Computed values

compound & space group & system & functional & remark & result \\
\hline
isolated slab with 6 metal-atom layers built from bulk ferroelectric Pca21 Hf0.5Zr0.5O2 in the (111) orientation & - & c-axis polar, Hf and Zr planes alternating, (1×2) cell, 2 OH⁻ adsorbed at the positive polar face and 2 H⁺ at the negative polar face, 2 La substituted for Hf and 1 O vacancy in each 91 Å² cell, dopants in the first cation layer of the positive polar face & r2SCAN on r2SCAN+rVV10 geometries & the same calculation in r2SCAN+rVV10 missed its lab check; includes a lasting rearrangement of the host & E_seg(La) relative to mid-slab sites (negative if the segregated site is preferred) -2.296 eV per La \\
Si0.5Ge0.5(100)-(2×1) with the dangling bond of every dimer atom saturated by one H & - & C atom (in C2H2; bonded to H and C, and to Ge of the surface) of reacted C2H2 (inserted into a surface Ge-Si bond), θ = 0.82 nm⁻² & r2SCAN ΔSCF on r2SCAN+rVV10 geometries & one random arrangement of the alloy; other products may be lower; less sure, as electrons probably drifted into a level that the hole pulls down & BE(C 1s) relative to E_vac of the surface prior to adsorption (single-line experimental calibration) 288.49 eV \\
(2×2)-O/Ru(0001), 0.25 ML in hcp hollow sites & - & band of the skeletal bend at CH bonded to two C and Ru (mixed with the antisymmetric Ru-C stretch of CH bonded to two C and Ru; 3 modes per cell) at the reacting site after the step RuCp2 → C10H9Ru* + H* (RuCp2 dissociates at a C-H bond of a ring), cell covering 1.0 square nanometres & rev-vdW-DF2 & such values missed their lab check in r2SCAN+rVV10; the product may have lower forms & intensity-weighted harmonic frequency ΣI_iω_i/ΣI_i 575 cm-1 \\
ordered inverse spinel dizinc stannate & P4_122, no. 91 & La_Sn defect & DD-RSH-CAM & this method missed its lab check & lowest thermodynamically stable charge state -1 e \\
amorphous oxide of Ga and Zn in the atomic ratio 1:2 & - & O atom (bonded to 1 Ga and 2 Zn; 3.85 Å from the defect) at an O vacancy (charge +2; the missing O was bonded to 1 Ga and 3 Zn; nearest metals Zn at 2.3 Å, Zn at 2.8 Å, Zn at 3.3 Å, Zn at 3.3 Å and Zn at 3.6 Å) & r²SCAN & such values missed their lab check; a learned potential made the glass; includes a lasting rearrangement of the glass & ¹⁷O quadrupole coupling constant (C_Q) 5.29 MHz; electric field gradient asymmetry parameter 0.14 \\
Al3Sc (scandium trialuminide) & Pm-3m, no. 221 & L1₂ structure, superimposed hydrostatic pressure of 8 GPa, [100] tension, other stresses relaxed, stress and strain relative to the pressurized cell & RPBE & not checked against measurements; in r2SCAN an instability sets in before the peak & theoretical tensile strength, taken at the first true-stress peak 23.9 GPa; engineering strain corresponding to the ideal tensile strength 47.5 % \\
amorphous mixed oxide of indium, gallium and zinc in the atomic proportions 1:1:4 & - & O atom (bonded to 1 In, 1 Ga and 2 Zn; 3.21 Å from the defect) at interstitial H (charge -1; as H on metal; nearest metals Zn at 1.6 Å, Zn at 1.7 Å, In at 2.9 Å, In at 2.9 Å and Zn at 3.0 Å) & LAK on r2SCAN geometries & such values missed their lab check; a learned potential made the glass; usually not the lowest form at this charge & ¹⁷O quadrupole coupling constant (C_Q) 1.70 MHz \\
Al_In-F complex near the a-HfO2/a-In2O3 interface & - & 3.0 Å into the a-In2O3 from interface 1 & HSE06 & one site in one model & net spin moment of the cell at charge -1 0.00 μB \\
HfSiO4 (hafnium orthosilicate) & I4_1/amd, no. 141 & Bi_Hf defect, charge -1, atom: Hf with 8 O at 2.09 to 2.36 Å, 3.6 Å from the defect & r2SCAN ΔSCF & such values missed their lab check, which had only other elements; the frozen core may make Hf's shifts 10 to 20% too large & Hf 4f XPS chemical shift relative to the defect-free host -0.36 eV; initial-state Hf 4f binding-energy shift with respect to the pristine crystal -0.35 eV; ΔEB(Hf 4f) due to final-state effects (vs. the pristine host) -0.01 eV \\
zinc-blende ZnS & F-43m & Si on Zn's site & r2SCAN with HSE06 band edges & such peaks were too low in GaN & PL peak position for radiative hole capture by the 0 charge state 0.89 eV \\
conversion of adsorbed CH2C(O)CHC(CH)O and adsorbed oxygen into adsorbed CHC(O)CHC(CH)O and adsorbed OH on Ir(100) & - & - & rev-vdW-DF2 & this method missed its lab check & activation energy relative to the separately adsorbed reactants 1.17 eV \\
wurtzite zinc(II) oxide & - & Ni_Zn defect, charge 0, spin 1, about Cs symmetry, nucleus: O with 1 Ni at 1.97 Å and 3 Zn at 1.97 to 1.98 Å, 1.97 Å from the atom with the most spin & HSE06 & - & spin-up minus spin-down p occupation in the atom's PAW sphere 0.042 electrons \\